r2SCAN+rVV10 gives C14H20N2O4 (space group C2/c) a minimum H–N interatomic distance of 1.02 Å, a minimum C–H interatomic distance of 1.08 Å, a minimum C–O interatomic distance of 1.23 Å and a C–C nearest-neighbor distance of 1.40 Å. r2SCAN predicts that Ba2EuIrO6 (space group C2/m) has a local magnetic moment on Eu of 6.05 Bohr magnetons and a local magnetic moment on Ir of -0.92 Bohr magnetons. r2SCAN gives SrN2 (space group P42/mnm) an unsigned quadrupole coupling constant (QCC) of N of 0.153 MHz and a highest-frequency N NQR line of 0.140 MHz. r2SCAN+U predicts that ThCr2NaO8 (space group I-4m2) has a mean atomic volume of 13.8 Å3/atom. r2SCAN+U predicts that VZnF6 (space group P-1) has an electron density-of-states effective mass of 11 m_e, a Nc at 300 K of 8.7e+20 per cm³, a gap to the next-higher conduction band in the same spin channel of 0.01 eV, an opposite-spin CB edge relative to the overall CB minimum of 0.74 eV, a hole effective mass of 17 m_e and a m*_DOS,h of 15 m_e. r2SCAN+U predicts that UTlCsCl6 (space group P-31c) has a mh (∥ ab) of 24 m_e and a mh* along c of 40 m_e. r2SCAN predicts that GaPtHf4 (space group P4/mcc) has a net spin moment μS from a spin-orbit calculation of 0.00 μB per formula unit. r2SCAN+U predicts that CrSr2BaF8 (space group P-1) has a conduction-band effective mass of 25.00 m_e. r2SCAN+rVV10 gives ScTlTe2 (space group R-3m) a stiffness matrix element C11 of 70.3 GPa, a stiffness matrix element C12 of 19.8 GPa, a stiffness matrix element C13 of 26.9 GPa, a stiffness matrix element C33 of 65.6 GPa, a stiffness matrix element C44 of 30.9 GPa and a stiffness matrix element C14 of 12.7 GPa. r2SCAN gives Zn5Sc4Ba (space group P4/mmm) a mean atomic volume of 20.6 Å3/atom. r2SCAN+rVV10 predicts that AuSbSe (space group Pc) has an in-plane electron effective mass of 0.39 m_e, an electron density-of-states effective mass of 0.93 m_e, a Nc at 300 K of 2.3e+19 per cm³, an E_CB2 − E_CB1 of 0.24 eV, a hole effective mass of 0.53 m_e and an in-plane hole mass of 0.83 m_e. r2SCAN gives CaSr2Ba (space group Fm-3m) (remark: metallic, and in good metals electrons carry most of the heat) a K/μ of 1.53, a longitudinal wave velocity of 2.90 km s⁻¹, a S-wave velocity VS of 1.72 km s⁻¹, an average speed of sound of 1.90 km s⁻¹, a Debye temperature TD of 150 K and a minimum lattice thermal conductivity κ_min of 0.25 W/m-K.